Crystal	Case	Method	Remark	Si-29 contact hyperfine constant [MHz]	²⁹Si dipolar hyperfine coupling T (A∥ = a_iso + 2T) [MHz]
c-Si	Ta interstitial defect, charge +1, spin 1, about C3v symmetry, nucleus: Si with 4 Si at 2.34 to 2.35 Å, 4.54 Å from the atom with the most spin, mean of 6 alike	DD-PBE0 on HSE06 geometries	the ground state is unsure; sensitive to the k-mesh; the isotropic part lacks core polarization	-6.33	-0.14